Computed values

## TiNi3Zn2 (space group P-3m1), Ag substituting for Zn (site 1 of 3), 1 in 12
r²SCAN+rVV10 results
density of states within about 0.4 eV of the Fermi level: 0.654 states/eV per atom